a free-standing (010) film of 6 cation layers cut from monoclinic (P21/c) Hf0.5Zr0.5O2, Hf and Zr in alternate planes, with 1 × (O replaced by NH) on each face per 27 Å² cell by PBEsol on r²SCAN+rVV10 geometries (remark: not checked against measurements) -> specific surface energy (mean of both faces, relative to the crystal and free NH3 and H2O at 0 K) 2.05 J m⁻², energy measured from bulk monoclinic (P21/c) and reservoirs of free NH₃ and H₂O at 0 K 565.8 meV per cation, reaction energy ΔE per replacement of O with NH on the pristine film, consuming NH₃ and releasing H₂O (negative if favourable) 1.080 eV
a free-standing (100) film of 10 cation layers cut from tetragonal (P42/nmc) HfO2, indexed on a 3.6 × 3.6 × 5.2 Å cell, bare by LDA on r²SCAN+rVV10 geometries (remark: not checked against measurements; it may have no barrier to the lower form; only metastable) -> specific surface energy (mean of both faces) 1.88 J m⁻², relative energy with the bulk monoclinic (P21/c) phase set to zero 546.7 meV per cation, unsigned vacuum potential jump ΔV_vac between opposite faces 0.00 eV
antipolar Pbca ZrO₂ (211) slab in vacuum (5 cation layers), top and bottom surfaces each with 8 H₂O added per 91 Å², Miller indices of the 10.1 × 5.3 × 5.1 Å cell by r²SCAN on r²SCAN+rVV10 geometries (remark: the same calculation in r2SCAN+rVV10 missed its lab check) -> specific surface energy (mean of both faces, relative to the crystal and free H2O at 0 K) -0.30 J m⁻², E_ads per H₂O on the clean slab (negative if exothermic) -1.100 eV
brookite TiO₂(100) (Pbca, free-standing slab, 6 cation layers), top and bottom surfaces each with 1 HF added per 28 Å², Miller indices of the 9.2 × 5.4 × 5.1 Å cell by LDA on r²SCAN+rVV10 geometries (remark: not checked against measurements) -> specific surface energy (mean of both faces, relative to the crystal and free HF at 0 K) 0.15 J m⁻², E_ads per HF on the clean slab (negative if exothermic) -1.850 eV
Ni2Al3 (P-3m1), (0001) surface, outer planes as cut: Ni/Al/Ni/Al at depths of 0.0/0.7/1.4/2.4 Å, axes: 4.0 × 4.0 × 4.9 Å by RPBE//rev-vdW-DF2 (remark: not checked against measurements) -> specific surface energy (at mid-range chemical potentials) 2.50 J m⁻²
free-standing wurtzite (P6_3mc) GaN(0001) slab with 6 cation layers, 2×2 periodicity, ion pairs adsorbed at 3 per 35 Å², NH₂⁻ on the positive side and H⁺ on the negative side by r²SCAN on r²SCAN+rVV10 geometries (remark: not checked against measurements) -> specific surface energy (mean of both faces, relative to the crystal and free NH3 at 0 K) 0.45 J m⁻², E_rel (refs. bulk P63mc WZ and free NH₃, 0 K) 82.6 meV per cation, adsorption energy ΔE_ads of NH₃ on the bare slab, normalized per pair of surface charges added (negative if stabilizing) -4.158 eV
orthorhombic Rh₂Si (Pnma), (101) facet, outer planes as cut: Si/Rh/Rh/Si at depths of 0.0/0.4/1.2/1.5 Å, axes: 5.5 × 3.9 × 7.4 Å by r²SCAN+rVV10//rev-vdW-DF2 (remark: not checked against measurements) -> specific surface energy (at mid-range chemical potentials) 2.61 J m⁻²
free-standing wurtzite (P6_3mc) AlN(0001) slab with 6 cation layers, 2×2 cell, with 1 × (N³⁻ added on the positive face and N³⁻ taken off on the negative face) per 33 Å² cell by r²SCAN on r²SCAN+rVV10 geometries (remark: not checked against measurements; unsure, as the film's gap is nearly or fully closed in r2SCAN+rVV10) -> specific surface energy (mean of both faces) 3.40 J m⁻², energy difference ΔE relative to the bulk P63mc wurtzite polymorph 589.8 meV per cation, reaction energy ΔE_r for placing charges on the bare slab's two surfaces (per pair, exothermic if negative) -1.781 eV, difference in vacuum energy level, positively poled face minus negatively poled face -0.12 eV